At the HSE06 level, WBO4 (space group I41/a) shows a theoretical smallest direct gap of 2.88 eV.